{"compound": "Rb2InBiI6", "space_group": "#146", "method": "optB88-vdW", "electron effective mass m* [m₀]": 0.33}